Computed values

Bi4Sn2Cu2Sr (P2_1/m) was studied in DFT (r2SCAN), where its cell volume per atom equals 27.2 A^3/atom.

Within DFT (r2SCAN), NiCuF8 (C2/c) is found to have a cell volume per atom of 11.2 A^3/atom.

Within DFT (r2SCAN), RbKAgO4N (P2) is found to have a cell volume per atom of 18.7 A^3/atom.

Within r2SCAN+rVV10, NiZnSb2S5 (Pbcm) is found to have a cell volume per atom of 20.2 A^3/atom.